HSE06-D3(BJ)//r2SCAN+rVV10 with a ωB97M-V cluster correction run on Si(111), with one H on each top Si atom, etch step (*Si)GeH(OH)2 → *Si(OH) + GeH(OH)(g) (GeH(OH) leaving), 1.15 nm² cell (remark: r2SCAN+rVV10 missed its lab check on barriers) finished: activation barrier = 1.22 eV, overall Ea (max. rise from any state to a later one, incl. desorption) = 1.22 eV
optB88-vdW//r2SCAN+rVV10 run on bare W(110), inhibitor layer of diethyl disulfide (bound by Et2S2 → 2 C2H5S*), 1.48 nm² cell (remark: r2SCAN+rVV10 missed its lab check on layers' densities and losses) finished: stepwise reaction energy per added molecule for a coverage increase from 0 to 0.7 molecules/nm² = -4.94 eV, stepwise reaction energy per added molecule for a coverage increase from 0.7 to 1.3 molecules/nm² = -4.90 eV, stepwise reaction energy per added molecule for a coverage increase from 1.3 to 2 molecules/nm² = -4.88 eV, stepwise reaction energy per added molecule for a coverage increase from 2 to 2.7 molecules/nm² = -3.82 eV, stepwise reaction energy per added molecule for a coverage increase from 2.7 to 3.4 molecules/nm² = -2.63 eV
r2SCAN-D4//ωB97X-D3(BJ) run on gas-phase dissociative electron attachment e⁻ + SiMe3(Me-amd) → SiMe2(Me-amd) + CH3⁻, Me-amd: N,N'-dimethylacetamidinato (remark: not checked against measurements) finished: minimum energy thermochemically required for the reaction at 0 K = 3.41 eV
RPBE//rev-vdW-DF2 run on CuAl₂(001) surface reaction AlI₃* → AlI₂* + I* (θ phase, Al-terminated slab, 21.9 at./nm² of preadsorbed Cu), A = 1.46 nm² (remark: the layer has a lower arrangement that the search missed; the surface itself rearranges; the layer rearranges into a lower form than its reference; the layer is metastable; no saddle was found on the path; a reactant or product has no intact minimum; the clean surface's value is doubtful; further bonds break past the saddle) finished: E_top − E_top(clean surface) for the proposed reaction path, both vs. gas phase = 0.36 eV
optB88-vdW//r2SCAN+rVV10 run on clean ruthenium (0001) surface, reaction C5H9O2* → C5H9O* + O* at a full inhibitor layer of pivalic acid (bound by tBuCOOH → C5H9O2* + ½ H2; 3.8 per nm²), supercell area of 1.57 nm² (remark: r2SCAN+rVV10 missed its lab check on layers' densities and losses; the products may lie far above their lowest places) finished: ΔE_rxn to the adsorbed products = 0.48 eV
r2SCAN+rVV10 run on O₃ on hydroxylated m-HfO₂ (1̄11) with 2.3 on-top OH, 2.3 bridging OH and 2.3 co-adsorbed H₂O molecules per nm², coverage 0.76 × 10¹⁴ cm⁻², molecular state finished: deformation energy of the substrate = 0.17 eV, E_def(adsorbate) = 0.05 eV, ΔE_int of the deformed adsorbate and slab = -1.10 eV, adsorption energy contribution from nonlocal vdW correlation = -0.26 eV, ΔZPE_ads = 0.05 eV, ω_max of the adsorbate (harmonic) = 1161 cm-1
PBEsol ΔSCF on r2SCAN+rVV10 geometries run on bare C54-TiSi2(001), surface Si atom (bonded to 2 Si and 3 Ti, and to C of the adsorbate; 0.3 Å above the adsorbate-free surface's top heavy atom) beside reacted GaEt3 (split into C4H10Ga (on Si and Ti) and C2H5 (on Si and Ti)), coverage 0.64 per nm² (remark: its lab check passed, but had no case like this; the thin slab distorts; the surface is metastable, as it has a lower form; other products may be lower) finished: Fermi-referenced Si 2p3/2 XPS binding energy calibrated to a single measured peak = 99.48 eV, binding energy offset of the silicon 2p3/2 photoemission peak from the substrate's own peak = 0.32 eV
BEEF-vdW on rescaled rev-vdW-DF2 geometries run on atomic H on the Rh(100) surface, 1.7 H atoms/nm², most stable site (remark: the same calculation in rev-vdW-DF2 missed its lab check on pure metals) finished: adsorption energy per H atom with respect to H₂ gas (negative when exothermic) = -0.31 eV